Calculated properties

Task: estimate the rev-vdW-DF2 result for a parallel WSi2N4 bilayer with the top layer sliding from AbBcBbA BcCaCcB to AbBcBbA CaAbAaC stacking (strain: +2% biaxial, stacking order: bottom → top, anions: uppercase) (remark: the same calculation in r2SCAN+rVV10 missed its lab check).
Answer: width of a shear domain wall (Frenkel-Kontorova model) 6.88 nm

Q: What does PBEsol (partly with r²SCAN force constants) + T-matrix and Boltzmann transport give for Ba on C's site in 4H-SiC (P63mc) (4H polytype, hexagonal (h) C site, charge +2, 2 unpaired electrons, no free-carrier scattering, 1e20 defects/cm³) (remark: the same calculation in r2SCAN missed its lab check on dopants that give free carriers; the defect's scattering is probably a little low; leaves out scattering by the defect's spin or reorientation; from a small supercell, whose images affect the defect strongly; sensitive to a small gap between the defect's levels)?
A: The mean phonon-defect scattering rate from the force-constant change alone (2 THz) is 0.99 ns⁻¹, the mean phonon-defect scattering rate from the force-constant change alone (3 THz) is 7.6 ns⁻¹, the mean phonon-defect scattering rate from the force-constant change alone (4 THz) is 62 ns⁻¹, the mean phonon-defect scattering rate from the force-constant change alone (6 THz) is 210 ns⁻¹, the mean phonon-defect scattering rate from the force-constant change alone (8 THz) is 160 ns⁻¹ and the mean phonon-defect scattering rate from the force-constant change alone (12 THz) is 170 ns⁻¹.

Q: What does r²SCAN-D4/SMD//B3LYP-D4 with 12 explicit outer waters give for [Hf(OH)4(H2O)2](aq) + C3H7NO3 ⇌ [Hf(C3H6NO3)(OH)3(H2O)](aq) + 2 H2O (ligand, in any protonation state: L-serinate) (remark: not checked against measurements, and ωB97M-V/SMD's mean absolute error on binding constants is 2.5 log units)?
A: The log10 of the equilibrium constant at 25 °C is 4.5.

Task: estimate the r²SCAN ΔSCF on r²SCAN+rVV10 geometries result for an F atom (in F4S, which has no bond to the surface; bonded to S; F-S 1.55 Å; one of 2 alike) of reacted SF6 (split into F4S (with no bond to the surface) and 2 × F (on Si)) on F-terminated Si(100)-(2×1) (one F per dimer atom) (coverage 0.85 × 10¹⁴ cm⁻²) (remark: not checked against measurements; other products may be lower).
Answer: initial-state part of the F 1s shift (relative to F bonded to S in gaseous SF6) 1.21 eV